When CsCl-type RuAl (under an applied pressure of 5 GPa) is calculated with DFT-PBE, the density of states within about 0.2 eV of the Fermi level is 0.779 states/eV per atom, the mean Fermi velocity is 5.637 10⁵ m/s, the Drude plasma energy (mean over directions) is 7.835 eV and the resistivity times mean free path, ρλ (mean over directions) is 5.538 10⁻¹⁶ Ω m².

We ran DFT-r2SCAN on hexagonal Co1 Se1 in P63/mmc ([0001] axis strained uniaxially by -1.2%) and found that its density of states within about 0.2 eV of the Fermi level is 0.798 states/eV per atom, its energy relative to the unstrained cell is 0.765 meV/atom and its uniaxial stress, positive in tension is -1.402 GPa.

We ran DFT-PBE on tetragonal Ti1 V1 in I41/amd and found that its density of states within about 0.2 eV of the Fermi level is 1.952 states/eV per atom.

We ran DFT-r2SCAN on trigonal ordered PbGe0.5Sn0.5 in P3m1 (under an applied pressure of 3 GPa) and found that its density of states within about 0.2 eV of the Fermi level is 0.321 states/eV per atom.

We ran DFT-PBE on rock-salt ScS in Fm-3m and found that its density of states within about 0.2 eV of the Fermi level is 0.544 states/eV per atom and its mean Fermi velocity is 7.106 10⁵ m/s.

When orthorhombic Cr1 Cu1 K4 S4 in I222 (ε_biax = +2% in the (001) plane, all other strains zero) is calculated with DFT (LDA), the density of states within about 0.2 eV of the Fermi level is 0.499 states/eV per atom, the spin polarisation near the Fermi level is 100 %, the largest spin moment on one atom is 2.988 μB, the energy relative to the unstrained cell is 4.459 meV/atom and the mean in-plane stress, positive in tension is 1.371 GPa.

We ran DFT-PBE on tetragonal Co1 Ni1 Pt1 Ru1 in P4mm and found that its density of states within about 0.2 eV of the Fermi level is 1.425 states/eV per atom, its mean Fermi velocity is 2.565 10⁵ m/s and its largest spin moment on one atom is 0.000 μB.

When TiRu3Al6 in Amm2 is calculated with DFT-PBE, the density of states within about 0.2 eV of the Fermi level is 0.416 states/eV per atom.